Computed values

rhombohedral ordered AgTa₀.₅Nb₀.₅O₃ [#148] by SevenNet-l3i5 (machine-learned potential) (remark: without LO-TO splitting) -> top zone-centre optical mode 867 1/cm